First-principles data

O5SbTa (space group I4mm, tetragonal) (under 9 GPa pressure) was studied in PBEsol, where its (V − V_0)/V_0 equals -6.806 %.

HfO6Pb2Zr (space group R3m, rhombohedral) (under 6 GPa pressure) was studied in PBE, where its (V − V_0)/V_0 equals -4.245 %.

Within PBEsol, wurtzite gallium antimonide (space group P6_3mc, hexagonal) (under 2 GPa pressure) is found to have a (V − V_0)/V_0 of -3.541 %.

CaSnZnO3 (space group P4mm) (at 4 GPa) was studied in rev-vdW-DF2, where its (V − V_0)/V_0 equals -9.048 %.

GeInNaS4 (space group P6_3, hexagonal) (under 8 GPa pressure) was studied in PBE, where its (V − V_0)/V_0 equals -21.40 %.

GePt2 (space group P6_3/mmc, hexagonal) (under 6 GPa pressure) was studied in PBEsol, where its (V − V_0)/V_0 equals -3.076 %.

Within r²SCAN, RuCu2Al6 (space group I4/mmm) (at 1.5 GPa) is found to have a (V − V_0)/V_0 of -1.325 %.

C8PbSi7 (space group P3m1, trigonal) (under 12 GPa pressure) was studied in LDA, where its (V − V_0)/V_0 equals -5.129 %.